KI2 (space group C2/m) by r²SCAN+rVV10 => electrons per atom (filled shells, K 3p) 6.0, band centre from the valence band top (filled shells, K 3p) -12.78 eV, electrons per atom (filled shells, I 5p) 5.4, band centre from the valence band top (filled shells, I 5p) -1.26 eV